With r2SCAN + Landauer transport, we obtain for the Ir/Ir via interface, fcc (111) on both sides, with 3.5 Cl atoms/nm² at the interface (layers from bottom to top, close-packed rows in parallel, the two leads related by a twin) (remark: this method missed its lab check on sharp joins of pure metals; an idealized interface) a Sharvin-corrected specific resistance of 0.615 fΩ m², a mean electron reflectance of 53.8 % and a Landauer G/A of 0.8754 ×10¹⁵ S/m². Calculations on the reaction O-H* + Ru(EtCp)2 → O-Ru(EtCp)* + EtCpH (Ru(EtCp)2 = bis(ethylcyclopentadienyl)ruthenium) at a full inhibitor layer of 1,3-dimethylimidazol-2-ylidene (bound by IMe + H* → C5H9N2*; 0.7 per nm²) on amorphous SiO2 with 4.1 OH per 100 Å² of surface (cell footprint 1.45 nm², gas pressure set to 10 Pa) with transition-state theory on r2SCAN+rVV10 (remark: not checked against measurements; one patch of a glass that a learned potential made; the product can fall back, so it assumes a further step that takes 1 s; the slab has a lower form; with estimated vibrations) yield a log10 of the net rate per site in s⁻¹ at 150 °C, ignoring competing reactions of -18.5, a log10 of the net rate per site in s⁻¹ at 250 °C, ignoring competing reactions of -17.4 and a log10 of the net rate per site in s⁻¹ at 350 °C, ignoring competing reactions of -14.5. Calculations on Ni3Te2 in #11 (at the r2SCAN equilibrium geometry, lattice constants ordered b < a < c) with HSE06 yield a ρλ product (constant mean free path, from the direction-averaged conductivity) of 16.8 ×10⁻¹⁶ Ω m². With r2SCAN-D4//ωB97X-D3(BJ), we obtain for gaseous TaFCl2⁻ (doublet, anion of: dichlorofluorotantalum) an electronic energy of the quartet relative to the doublet of 0.10 eV. With optB88-vdW//rev-vdW-DF2, we obtain for the reaction Mo(HN(CH3)2)(N(CH3)2)N* → Mo(N(CH3)2)N* + HN(CH3)2* on Mo/N-terminated β-Mo2N(001) (remark: the same calculation in rev-vdW-DF2 missed its lab check) an E_a from the adsorbed reactant of 1.05 eV. Calculations on YRhIn in P-62m (r2SCAN structure) with r2SCAN with spin–orbit coupling + Boltzmann transport with a constant mean free path (remark: the same calculation in r2SCAN missed its lab check; so anisotropic that a polycrystal's value can lie far from the mean) yield an apparent carrier density 1/(e·abs(⟨R_H⟩)) at 295 K of 4.08 ×10²² cm⁻³ and a Hall mobility μ_H at 295 K per nanometer of mean free path of 0.794 cm²/Vs. With r2SCAN+rVV10//rev-vdW-DF2, we obtain for CH2CHCH2* → CH2CCH2* + H* on Ru(0001) (remark: not checked against measurements) a ΔE_r (each adsorbed species calculated separately) of -0.10 eV. With ωB97M-V/SMD//B3LYP-D4, we obtain for the wet chemical oxidation of the Si-Ge bond in SiGe (cluster model SiH(OH)2-GeH3) by aqueous H2O2 (extra explicit H2O: 3, etchant: 1 mol/L, reaction type: multistep oxidation) (remark: this method missed its lab check; in ωB97M-V/SMD it lies below a neighboring minimum, so is no barrier from that side) a Gibbs free energy of the first transition state (Si-O bond formation and H transfer) relative to the separated reactants at 25 °C of 75.3 kJ mol⁻¹ and a relative Gibbs energy of TS2 (2 H transfers, 25 °C, separated reactants = 0) of 71.2 kJ mol⁻¹. With RPBE on r2SCAN+rVV10 geometries, we obtain for one Na atom on free-standing graphene with a single C vacancy (remark: the same calculation in r2SCAN+rVV10 missed its lab check) a binding strength at the deepest site, measured from the isolated atom (positive if bound) of 1.87 eV, a saddle-point energy for permeation relative to the free atom of 3.92 eV, an energy change from an adatom on the pristine sheet to the most stable site of -1.43 eV and an energy of the penetration transition state referenced to the adatom on the pristine sheet of 4.36 eV. Calculations on C incorporated on the Si sublattice complexed with H at an interstitial site (C_Si–H_i) in beta-Si3N4 (lowest-energy configuration for each charge state) with r2SCAN (remark: not checked against measurements) yield a P_min (q = -3, E_F at VBM), lowest principal value of the elastic dipole tensor P_ij (P > 0 for expansion) of -3.4 eV, an intermediate principal component of the defect elastic dipole in charge state -3, Fermi energy at the valence-band maximum, positive for a defect that expands the host of 10.5 eV and a maximum eigenvalue of the elastic dipole tensor P_ij for q = -3 and E_F = E_VBM (positive = expansive) of 20.6 eV. Calculations on polar orthorhombic (Pca21) Hf0.5Zr0.5O2 with Y on 6.25% of the cation sites and compensating vacancies on 1.56% of the O sites ((001) film at +1% biaxial strain, one quasi-random Hf15Zr15Y2O63 cell, uniform polarization reversal with the polar and spacer layers swapping roles) with r2SCAN+rVV10 yield an anion switching displacement relative to the cations (mean) of 0.512 angstrom and an average dynamical charge per anion along the switching path of -1.92 e. With r2SCAN + one-dimensional multiphonon theory with HSE06 coupling, we obtain for the Bi–vacancy pair (BiSi–VSi) in diamond cubic Si in #227 (total spin moment of 2 μB in the +1 charge state and 1 μB in the 0 charge state) (remark: the spin is unsure; may be a broken-symmetry spin state; such values missed their lab check badly, and real capture can be far faster) a direct nonradiative multiphonon hole capture cross section at T = 300 K, initial charge state 0 of 1.4e-14 cm². With rev-vdW-DF2//r2SCAN+rVV10, we obtain for the reaction NiCl2* → Ni vacancy + NiCl2(g) at a top Ni atom (originally bonded to 5 F) on (110)-oriented NiF2 surface (in-plane supercell area: 1.20 nm2) (remark: not checked against measurements; a state may be metastable; its electronic state is in doubt) a desorption energy of the volatile etch product of 3.30 eV. With r2SCAN+rVV10//rev-vdW-DF2, we obtain for solid Mo(C5H5)(CO)3H (molecular crystal, space group P21/c, 4 formula units per primitive cell) (remark: the same calculation in rev-vdW-DF2 missed its lab check on differences between like compounds) a static sublimation energy without vibrational contributions of 91.4 kJ mol⁻¹ and a Δ_subH at 298 K of 86.1 kJ mol⁻¹. Calculations on Pbcn-phase HfO2 with Fe substituting 6.25% of the cations, compensated by O vacancies at 1.56% of O sites (unstressed, disorder represented by a single Hf30Fe2O63 quasirandom cell) with PBEsol (remark: not checked against measurements) yield a smallest of the three pseudocubic lattice parameters of 4.899 angstrom, an intermediate pseudo-cubic cell parameter of 5.188 angstrom and a maximum pseudocubic lattice parameter of 5.694 angstrom. With rev-vdW-DF2//r2SCAN+rVV10, we obtain for tetrakis(dimethylamido)hafnium adsorbed on a full inhibitor layer of 3-hexyne (bound by hexyne + H* → C6H11*; 2.5 per nm²) on amorphous HfO2 with 6.7 OH per 100 Å² of surface (1.19 nm² periodic slab model) (remark: not checked against measurements; one patch of a glass that a learned potential made) a ΔE_ads for the molecularly adsorbed state (negative = stable) of -0.67 eV. With HSE06, we obtain for Co incorporated on the Si sublattice (CoSi) in sinoite (Si2ON2) (remark: this method missed its lab check) a highest stable charge state of 1 e and a lowest stable defect charge state of -2 e. With rev-vdW-DF2//r2SCAN+rVV10, we obtain for the reaction Hf(HCOO)2* + F* + HCOOH(g) → Hf(HCOO)3* + HF(g) at a top Hf atom (originally bonded to already come out onto the surface, 6.3 Å from its site, and has 6 F) on HfO2(-111) (monoclinic, fluorinated surface, 18.3 F/nm²) (with surface reconstruction, 1.31 nm² surface cell) (remark: not checked against measurements; the surface has many rebuilt forms, and lower ones may exist; the surface is metastable, as it has a lower form) an energy of reaction for ligand uptake of 0.10 eV. Calculations on Ni2AuSn4 in #166 (r2SCAN-relaxed structure) with r2SCAN with spin–orbit coupling + Boltzmann transport with a constant mean free path (remark: the same calculation in r2SCAN missed its lab check; the mean Hall coefficient's sign depends on the scattering that is assumed; so anisotropic that a polycrystal's value can lie far from the mean) yield an ordinary Hall effect (OHE) coefficient in a weak a-axis magnetic field at 295 K (negative for electrons) of -0.515 ×10⁻¹⁰ m³/C, an ordinary weak-field Hall coefficient at 295 K with the field along the c axis (negative for electron-like carriers) of 0.739 ×10⁻¹⁰ m³/C and a direction-averaged ordinary low-field Hall coefficient R_H at 295 K (negative for electrons) of -0.097 ×10⁻¹⁰ m³/C. Calculations on the reaction Si-CH3 + HCl → Si-Cl + CH4 of one molecule with one Si-CH3 bond in organosilicate glass (SiCOH) with one methyl group to each Si (modelled as Si22C22O33H66) (at one 1.84 Å bond picked for a low transition state, with the attacked Si bonded to 3 O and 1 C, and the leaving C to 3 H and 1 Si at angles of 111°, 111° and 112° to the bond) with rev-vdW-DF2 on r2SCAN+rVV10 geometries (remark: not checked against measurements; the glass is a bond-switching model) yield a reactant complex energy with respect to the isolated molecule and the empty glass of -0.50 eV. Calculations on Ta2Se8I in #97 (r2SCAN-relaxed structure) with r2SCAN with spin–orbit coupling (remark: without dispersion, so weakly bound layers or chains may lie too far apart) yield a ⟨v_F⟩ of 5.25 ×10⁵ m/s. Calculations on Si incorporated on the N sublattice (SiN) in YAl3N4 in #8 (chemically ordered alloy, 2a site, 4 Al neighbors, mean bond length 2.02 Å) with HSE06 (remark: a lower state may be missing; the host's gap may be too narrow; not checked against measurements) yield an ε(0/−) − E_v of 2.01 eV and an E_c − ε(0/−) of 1.73 eV. Calculations on an intermediate of the gas-phase ligand exchange WF6 + Al(CH3)2Cl → WClF5 + Al(CH3)2F (singlet, with both the old and the new bonds) with ωB97X-D3(BJ) yield an Al-F internuclear distance for the bond formed in going from reactants to products of 1.83 angstrom and an aluminum-fluorine bond order from Mayer analysis for the bond that the reaction forms of 0.54. Calculations on a single Ar atom on freestanding 1L h-BN with one V_B defect with transition-state theory on rev-vdW-DF2 on r2SCAN+rVV10 geometries (remark: not checked against measurements; rough, by a factor of ten or more; no tunnelling) yield a log10(rate/s⁻¹) for single-pore barrier crossing from the gas (p = 1 bar, T = 25 °C) of -81.2 and a log10(rate/s⁻¹) for single-pore barrier crossing from the gas (p = 1 bar, T = 400 °C) of -32.8. With PBE0-D3(BJ)//ωB97X-D3(BJ), we obtain for the gas-phase dissociation AlCl2(OSiMe3) → AlCl(OSiMe3) + Cl (remark: not checked against measurements) a bond cleavage energy at 0 K of 4.90 eV. With B3LYP-D4/C-PCM, we obtain for the second transition state in the aqueous cleavage of the Si-Cl bond of SiH(SiH3)2-Cl (a cluster model of silicon after a halogen's etch) by water (3 further explicit waters, in pure water, associative path; at this point: Si-Cl breaks and H transfer) a Si(central)–Cl(leaving) bond length of 2.708 angstrom and a magnitude of the imaginary vibrational frequency of 562 cm⁻¹. With LDA, we obtain for orthorhombic Pca2_1 ZrO2 with La and Si on 12.5% and 6.25% of the cation sites and compensating V_O on 3.12% of the O sites (zero stress, single Zr26La4Si2O62 SQS, single domain, axis 1 ∥ long axis, axis 3 ∥ P (fluorite reference)) (remark: not checked against measurements; the polar phase is strongly distorted) a d31 piezoelectric coefficient of -3.4 pm/V, a d32 piezoelectric coefficient of 2.4 pm/V, a d15 piezoelectric coefficient of 1.3 pm/V and a d24 piezoelectric coefficient of 13.7 pm/V. Calculations on the gas-phase reaction SiH3(NSi2H6) + HF → SiH2F(NSi2H6) + H2 (NSi2H6: disilylamido) with PBE0-D3(BJ) yield a size of the imaginary frequency along the reaction coordinate at the transition state of 1074 cm⁻¹, a d(F-H) of the breaking bond in the transition state of 1.216 angstrom, a d(Si-H) of the breaking bond in the transition state of 1.701 angstrom, a forming H-H bond length in the transition state of 0.962 angstrom and a TS Si-F bond distance (bond being made) of 1.989 angstrom. With PBE0-D3(BJ)//ωB97X-D3(BJ), we obtain for free-electron attachment to vapor-phase NCl2Br releasing one chlorine atom and leaving NClBr⁻ as a loosely bound adduct of its fragments (remark: not checked against measurements) a reaction threshold energy from thermochemistry at 0 K of -0.78 eV. Calculations on H interstitial near the amorphous Hf0.5Zr0.5O2/amorphous SiO2 interface (0.1 Å inside a-Hf0.5Zr0.5O2 from interface 1, coordinated by 1 O (q = +1) or 1 Hf (q = -1), E_F = E_V of a-Hf0.5Zr0.5O2, H2 molecule reference) with HISS (remark: one site in one model; not checked against measurements) yield a ΔE_f, charge state 0 of 2.37 eV. Calculations on a regular O atom near the interface of HfO2/SiO2 on Si(001) (2.2 Å into the amorphous SiO2 from interface 4, the lower (001) face of Si against SiO2, total charge +1, reaction: H in a bond of the channel → H on the interface's O) with HSE06 + transition-state theory with a kT/h prefactor (remark: one path at one site in one model; not checked against measurements) yield a common logarithm of the forward rate coefficient in s⁻¹, with zero-point correction, at 125 °C of -0.3, a common logarithm of the forward rate coefficient in s⁻¹, with zero-point correction, at 400 °C of 5.3, a zero-point-corrected log10 of the reverse reaction rate in s⁻¹ at 125 °C of -0.6 and a zero-point-corrected log10 of the reverse reaction rate in s⁻¹ at 400 °C of 5.2. Calculations on the gas-phase reaction B(iBu)3 → BH(iBu)2 + Me2C=CH2 with transition-state theory on ωB97M(2)//ωB97M-V (remark: not checked against measurements) yield a base-10 logarithm of the high-pressure limiting rate constant (in s⁻¹) at 200 °C of -0.2, a base-10 logarithm of the high-pressure limiting rate constant (in s⁻¹) at 300 °C of 2.2 and a base-10 logarithm of the high-pressure limiting rate constant (in s⁻¹) at 400 °C of 3.8.